Calculated properties

amorphous ternary oxide containing gallium and zinc in a mole ratio of 2 to 1, Ga atom (bonded to 4 O; 3.59 Å from the defect) at an O vacancy holding one H (charge +1; as H on metal; the missing O was bonded to 2 Ga and 1 Zn; nearest metals Zn at 1.7 Å, Ga at 1.8 Å, Ga at 3.1 Å, Ga at 3.3 Å and Ga at 3.3 Å) by r2SCAN meta-GGA (remark: not checked against measurements; a learned potential made the glass; without the cell's charged background, about 0.2 eV higher per unit of positive charge; with the core hole its sign may differ) -> Ga 1s BE shift (initial state only) vs. mean Ga BE of the defect-free film -0.28 eV, defect-induced initial-state shift in the Ga 1s binding energy of the same atom -0.18 eV
rhombohedral (R3m) InGaZnO4 in which 6.25% of the Zn is replaced by Ta ([Ta] = 7.7×10²⁰ cm⁻³), layered Ga/Zn ordering, periodically repeated neutral impurities of C_s symmetry, r2SCAN lattice of the pure host crystal, spin-orbit coupling not included by LAK on r²SCAN geometries (remark: not checked against measurements) -> doping-induced valence band edge shift (aligned at the host cores) -0.069 eV, retained spectral weight at the valence band maximum (VBM) 76 %, Ta character at the top of the valence band 0.1 %, E_C(doped) − E_C(undoped) with the host cores aligned -0.060 eV, unfolded spectral weight of the conduction band minimum 99 %, Ta share of the CB edge 0.5 %
MoF6* → MoF5* + F* on Mo(110) already carrying 3.6 × 10¹⁴ CH3/cm², supercell area of 1.12 nm² by r²SCAN+rVV10//rev-vdW-DF2 (remark: the same calculation in rev-vdW-DF2 missed its lab check on clean surfaces' barriers; it may split as it lands; the saddle is mainly another motion than the bond's breaking; further bonds break past the saddle) -> E_a from the adsorbed reactant 0.55 eV
CH3OH(a) → CH2OH(a) + H(a) on Ru(10-15) precovered with 2.2 trimethylenemethane/nm², 1.35 nm² cell, tmm: trimethylenemethane by harmonic transition-state theory on optB88-vdW//rev-vdW-DF2 (remark: the same calculation in rev-vdW-DF2 missed its lab check on clean surfaces' barriers; the layer rearranges into a lower form than its reference; the layer has a lower arrangement that the search missed; the barrier may be far too high, as the path may not begin at the reactant's lowest pose; counts from the reactant's rearranged layer; the top may be too high, as its layer is in a higher form than the reactant's; the search may have missed a lower arrangement of the layer) -> decadic logarithm of the forward rate coefficient in s⁻¹ at 200 °C 5.6, decadic logarithm of the forward rate coefficient in s⁻¹ at 300 °C 6.7, decadic logarithm of the forward rate coefficient in s⁻¹ at 400 °C 7.4, base-10 logarithm of the per-site reverse rate constant in s⁻¹ at 300 °C and unit coverages 4.3
β-Ga2O3, Mg atom occupying a Ga lattice site neighboring a F atom occupying an O lattice site, charge +1, spin 1/2, on the O site with 3 Ga at a mean 1.91 Å and the Ga site with 6 O at a mean 2.00 Å, about C1 symmetry, nucleus: Mg with 5 O at 1.96 to 2.13 Å and 1 F at 2.11 Å, part of the defect, 2.13 Å from the atom with the most spin by HSE06 hybrid DFT -> C_Q(²⁵Mg) -10.8 MHz, EFG asymmetry parameter η 0.68, net unpaired spin inside the atomic Voronoi polyhedron -0.004 electrons, s-projected spin magnetization within the atom's PAW sphere -0.001 electrons, PAW-sphere p spin population of the atom -0.001 electrons
the reaction H2O2* → OOH* + H* on Rh(111) precovered with 1.9 (MeCp) per nm², 1.57 nm² cell by RPBE//rev-vdW-DF2 -> E_a from the adsorbed reactant 0.59 eV
reaction Al(iPr-amd)I* → Al(iPr-amd)* + I* on Al/Cu-terminated η2-CuAl(001) (axes b < c < a), iPr-amd: N,N'-diisopropylacetamidinate by harmonic transition-state theory on r²SCAN+rVV10//rev-vdW-DF2 (remark: the same calculation in rev-vdW-DF2 missed its lab check on barriers) -> decadic logarithm of the forward rate coefficient in s⁻¹ at 200 °C 6.2, decadic logarithm of the forward rate coefficient in s⁻¹ at 300 °C 7.3, decadic logarithm of the forward rate coefficient in s⁻¹ at 400 °C 8.1, base-10 logarithm of the per-site reverse rate constant in s⁻¹ at 300 °C and unit coverages 11.1
interstitial H near the SiO2/(001) Si interface compressed biaxially by 1.5%, 1.4 Å inside a-SiO2 from interface 1, coordinated by 1 Si (q = +1) or 1 O (q = -1) by HSE06 hybrid DFT (remark: one site in one model) -> total spin magnetisation in charge state +1 0.00 μ_B, shortest interatomic distance from the H atom to a bonded neighbour, Si, charge state +1 1.464 angstrom, Q(H) from IAO analysis, charge state +1 -0.10 e
amorphous ternary oxide containing gallium and zinc in a mole ratio of 5 to 1, O atom (bonded to 3 Ga at 1.84 to 1.93 Å) (the higher in coupling of 2 such), pristine, quenched model 3 by r2SCAN meta-GGA (remark: such values missed their lab check; a learned potential made the glass) -> ¹⁷O quadrupole coupling constant (C_Q) 6.00 MHz, EFG asymmetry parameter η 0.17
rhombohedral Bi2Se3 (R-3m, rhombohedral), N in an interstitial position by r²SCAN+rVV10 with HSE06 band edges (remark: a lower state may be missing; spin-orbit coupling matters here, and is left out; this method missed its lab check) -> ε(+1/-1) − E_v 0.30 eV, E_c − ε(+1/-1) 0.51 eV
cubic CdTe, vacant Cd site, N↑ − N↓ equivalent to 0 μB at q = 0 and 1 μB at q = -1 by HISS (remark: one charge is never the lowest (negative U); one vibration describes it poorly; from an extrapolated curve; such values missed their lab check) -> electron–phonon coupling strength (Huang–Rhys factor) in charge state 0, from the geometry of charge state -1 74
Cu (Fm-3m), solute Zn on the (100) surface, unreconstructed, with the step along [011], on the vicinal (9 -1 1) surface with terraces 11.4 Å wide, one Zn per 7.6 Å of step by r²SCAN+rVV10 on rescaled PBEsol geometries (remark: this method missed its lab check; the binding is too near zero to tell its sign) -> energy gain on moving from the preferred terrace site to the preferred step site (positive if more stable at the step) 0.02 eV, change in step energy per unit length on moving Zn from the terrace to the step -2 meV/Å, log₁₀ of the step/terrace Boltzmann population ratio per site at 25 °C (lowest-energy site of each, dilute limit) 0.3, log₁₀ of the step/terrace Boltzmann population ratio per site at 200 °C (lowest-energy site of each, dilute limit) 0.2, log₁₀ of the step/terrace Boltzmann population ratio per site at 400 °C (lowest-energy site of each, dilute limit) 0.1
adsorbate-free Ge(100) with tilted dimers in a p(2×2) arrangement, band of the rock of CH3 bonded to N (mixed with the antisymmetric N-C stretch of CH3 bonded to N; the 3rd highest in wavenumber of 3 such; 7 modes per cell) at the reacting site after the step Hf(NMe2)4 → Hf(NMe2)3* + NMe2*, 1.3 nm² surface cell by r²SCAN+rVV10 (remark: the product may have lower forms) -> intensity-weighted ⟨ν̃_harm⟩ 1079 cm⁻¹, harmonic band position after H → D exchange 830 cm⁻¹
NW2 (I41/amd, tetragonal), free-standing 0.57 nm diameter [100] nanowire, wire stoichiometry W6N3, 9 atoms in the 1D unit cell by PBEsol on rescaled r²SCAN geometries (remark: this method missed its lab check on elements' work functions; partly reconstructed from the ideal cut) -> electron work function 4.19 eV
bixbyite Y2O3 exposing an adsorbate-free (111) plane, Cl atom (in Cl3Hf; bonded to Hf) of reacted HfCl4 (split into Cl3Hf (on O and Y) and Cl (on Y)), θ = 0.52 nm⁻² by PBEsol ΔSCF on r²SCAN+rVV10 geometries (remark: not checked against measurements; other products may be lower) -> Cl 2p3/2 core-level shift (CLS) from the line of Cl bound to Hf in gas-phase HfCl4 -3.49 eV
hydroxylated (-111) surface of monoclinic HfO2 with 2.3 terminal OH/nm² and 2.3 bridging OH/nm², band of the O-Si stretch of SiH bonded to Hf and two O (one mode per cell) at the reacting site after the step O-H* + SiH3(NSi2H6) → O-SiH3* + disilazane, 1.3 nm² surface cell by r²SCAN+rVV10 (remark: such values missed their lab check in r2SCAN+rVV10; the product may have lower forms) -> harmonic wavenumber 736 cm⁻¹, harmonic band position after H → D exchange 733 cm⁻¹